Calculated properties

KLiMnCl₆ (space group P312, #149), (11-20) face, film thickness 6.2 Å by HSE06 → electron affinity χ 5.77 eV
Ca₂LaAg₂Ge₂, (11-20) thin film, film thickness ~11 Å, plane indexed on the ordered lattice, Cu replacing the outermost Ag atoms by HSE06 → work function Φ 3.14 eV